DFT results

Calculations on an O vacancy with added H and OH near the interface of nitrided SiO2 on the polar faces of 4H-SiC (0.9 Å into the amorphous SiO2 from interface 1, the Si face, (0001), of 4H-SiC against nitrided SiO2) with r²SCAN (remark: one site in one model; this method missed its lab check) yield a Si-H bond length, charge state 0 of 1.462 Å, a harmonic Si–H stretching wavenumber in charge state 0 of 2335 cm-1, an anharmonic silicon-hydrogen stretching wavenumber, charge 0 of 2274 cm-1, a harmonic Si–²H stretching frequency, charge state 0 of 1680 cm-1 and an anharmonically corrected Si-D stretch wavenumber for charge state 0 of 1648 cm-1.